First-principles data

| Compound | System | Method | Remark | E_diss at 0 K [eV] |
|---|---|---|---|---|
| gas-phase dissociation W(NtBu)(NMe2)2⁺ → W(NtBu)(NMe2) + NMe2⁺ (rearranged) | - | ωB97M-V//ωB97X-D3(BJ) | not checked against measurements; a ground state's spin is unsure | 4.11 |
| gas-phase dissociation ScEt2(OH)⁺ → ScEt2⁺ (rearranged) + OH | - | ωB97M-V//ωB97X-D3(BJ) | not checked against measurements | 3.62 |
| gas-phase dissociation CoCp(NCMe)⁺ (rearranged) → CoCp⁺ + MeCN | NCMe: acetonitrile | ωB97M-V//ωB97X-D3(BJ) | not checked against measurements | 2.38 |
| gas-phase dissociation Sn(hmds)(OH)⁻ → Sn(hmds)⁻ + OH | hmds: bis(trimethylsilyl)amido | ωB97M-V//ωB97X-D3(BJ) | not checked against measurements | 3.82 |
| elimination of neutral PH3 from gaseous W(CO)5(PH3)⁻ (a loosely bound anionic complex) to form W(CO)5⁻ | - | ωB97M-V//ωB97X-D3(BJ) | not checked against measurements | 0.11 |
| gas-phase dissociation NiH(dmamp)⁻ → NiH + dmamp⁻ | dmamp: 1-dimethylamino-2-methyl-2-propoxo | ωB97M-V//ωB97X-D3(BJ) | not checked against measurements | 2.55 |
| dissociation of LaCl3(CO)⁺ into LaCl3⁺ and CO in the gas phase | - | ωB97M-V//ωB97X-D3(BJ) | not checked against measurements | 0.58 |
| gas-phase dissociation GaMe2(hmds)⁻ → GaMe(hmds)⁻ + CH3 | hmds: bis(trimethylsilyl)amido | ωB97M-V//ωB97X-D3(BJ) | not checked against measurements | 1.77 |